r2SCAN+rVV10 run on Co(101̄1) [P6₃/mmc]/KNbO₃(010) [Amm2] junction (remark: this method failed a lab check: work of separation) finished: work of separation (WoS) = 1.15 J m⁻²
r2SCAN+rVV10 run on Ba₂ZnO₃(001) [C2/c]/Al₂O₃(100) [C2/m] junction finished: work of separation (WoS) = 1.11 J m⁻², minimum atom–atom distance between film and substrate = 1.84 Å, potential step due to the interface dipole = -1.88 eV
r2SCAN+rVV10 run on P6/mmm CoSn(10-10) on Fm-3m Cu(100), fit 3 finished: work of separation (WoS) = 2.99 J m⁻², minimum atom–atom distance between film and substrate = 2.41 Å, contact potential difference = -0.199 eV
r2SCAN+rVV10 run on Immm Na2PtO2(001) on Fd-3m Si(100), fit 3 finished: work of separation (WoS) = 1.39 J m⁻², minimum atom–atom distance between film and substrate = 1.64 Å, potential step due to the interface dipole = -2.66 eV
r2SCAN+rVV10 run on ZnTe(110) [F4̄3m]/HfO₂(101̄) [P2₁/c] junction finished: work of separation (WoS) = 0.489 J m⁻², minimum atom–atom distance between film and substrate = 1.94 Å, potential step due to the interface dipole = 0.116 eV
r2SCAN+rVV10 run on ThO₂(111) [Fm3̄m]/Ge(111) [Fd3̄m] junction finished: work of separation (WoS) = 0.629 J m⁻², minimum atom–atom distance between film and substrate = 3.40 Å, potential step due to the interface dipole = -0.111 eV
r2SCAN+rVV10 run on Pm-3m BaSnO3(110) on F-43m ZnSe(110) finished: work of separation (WoS) = 1.19 J m⁻², minimum atom–atom distance between film and substrate = 1.99 Å, potential step due to the interface dipole = -1.13 eV
r2SCAN+rVV10 run on Al(110) [Fm3̄m]/ZrRu(110) [Pm3̄m] junction finished: work of separation (WoS) = 3.18 J m⁻², minimum atom–atom distance between film and substrate = 2.46 Å, contact potential difference = -0.0722 eV
r2SCAN+rVV10 run on Li(111) [Im3̄m]/YGa₂(112̄0) [P6/mmm] junction, fit 4 finished: work of separation (WoS) = 1.82 J m⁻², minimum atom–atom distance between film and substrate = 2.55 Å, contact potential difference = -1.40 eV
r2SCAN+rVV10 run on Pm-3m LuMg(100) on Fm-3m CrN(100) (remark: this method failed a lab check: work of separation) finished: work of separation (WoS) = 2.75 J m⁻²
r2SCAN+rVV10 run on Na(100) [Im3̄m]/LaCu₂(101̄1) [P6/mmm] junction finished: work of separation (WoS) = 0.875 J m⁻², minimum atom–atom distance between film and substrate = 2.79 Å, contact potential difference = -0.507 eV
r2SCAN+rVV10 run on Cmc21 Cs2Se3(110) on Pmn21 Ag3PSe4(010) finished: work of separation (WoS) = 0.358 J m⁻², minimum atom–atom distance between film and substrate = 3.13 Å, potential step due to the interface dipole = -1.00 eV
r2SCAN+rVV10 run on Fm-3m Cu(111) on R-3 BaSnF6(11-20) (remark: this method failed a lab check: work of separation) finished: work of separation (WoS) = 0.381 J m⁻²
r2SCAN+rVV10 run on I-4 ZnGa2Se4(100) on F-43m GaP(100) finished: work of separation (WoS) = 1.01 J m⁻², minimum atom–atom distance between film and substrate = 2.32 Å, potential step due to the interface dipole = 0.997 eV
r2SCAN+rVV10 run on ThN(100) [Fm3̄m]/TiW(100) [Fd3̄m] [bcc (100)] junction, fit 3 finished: work of separation (WoS) = 2.57 J m⁻², minimum atom–atom distance between film and substrate = 2.10 Å, contact potential difference = -1.28 eV
r2SCAN+rVV10 run on SiO₂(001) [I4̄2d]/P₂O₅(100) [Pnma] junction, fit 2 finished: work of separation (WoS) = 0.538 J m⁻², minimum atom–atom distance between film and substrate = 1.59 Å, potential step due to the interface dipole = -1.41 eV